Computed values

When the (110) surface of Sc5RhAu4 (P4/mmm) (9.4 Å film) is calculated with DFT (PBEsol) (remark: doubtful), the density of states within about 0.2 eV of the Fermi level is 0.782 states/eV per atom. When Co(0001) surface (P6/mmm) (film thickness 10.4 Å) is calculated with TASK, the density of states within about 0.2 eV of the Fermi level is 0.691 states/eV per atom, the spin polarisation near the Fermi level is -60.36 % and the largest spin moment on one atom is 2.150 μB. When the (11-20) surface of SrMgZn2 (R-3m) (9.2 Å film) is calculated with DFT (r2SCAN), the density of states within about 0.2 eV of the Fermi level is 0.538 states/eV per atom. When CaLa4Mg5 (P4/mmm) is calculated with HSE03, the density of states within about 0.2 eV of the Fermi level is 0.850 states/eV per atom. We ran HISS+SOC on AuBi(110) surface (Fm-3m) (film thickness 10.3 Å) and found that its density of states within about 0.2 eV of the Fermi level is 0.450 states/eV per atom. We ran DFT (PBEsol) on La2Sr (I4/mmm) and found that its density of states within about 0.2 eV of the Fermi level is 1.147 states/eV per atom, its mean Fermi velocity is 2.896 10⁵ m/s, its shear modulus (Hill average) is 13.08 GPa, its Young's modulus (Hill average) is 32.50 GPa, its elastic constant C11 is 46.59 GPa and its elastic constant C12 is -0.92 GPa. When MoV (Fd-3m) is calculated with r2SCAN+D3(BJ)-ATM, the density of states within about 0.2 eV of the Fermi level is 0.825 states/eV per atom and the mean Fermi velocity is 5.410 10⁵ m/s. We ran DFT (r2SCAN) on a (100) slab of AsPdRh (film thickness ~8 Å, plane indexed on the ordered lattice, Cu replacing the outermost Rh atoms) and found that its density of states within about 0.2 eV of the Fermi level is 0.495 states/eV per atom. We ran DFT (r2SCAN) on CoHfRuSc(110) surface (P4mm) (film thickness 8.9 Å) and found that its density of states within about 0.2 eV of the Fermi level is 0.636 states/eV per atom, its spin polarisation near the Fermi level is -11.90 % and its largest spin moment on one atom is 1.412 μB. We ran DFT (LDA) on Mg2Pd3Sb(10-10) surface (P-3m1) (film thickness 11.7 Å) and found that its density of states within about 0.2 eV of the Fermi level is 0.401 states/eV per atom. We ran DFT (PBEsol) on the (001) surface of Ru3Rh2CoAl6 (Immm) (12.5 Å film) and found that its density of states within about 0.2 eV of the Fermi level is 0.553 states/eV per atom. We ran TM on Ag3F2Se(010) surface (Immm) (film thickness 5.2 Å) and found that its density of states within about 0.2 eV of the Fermi level is 0.261 states/eV per atom.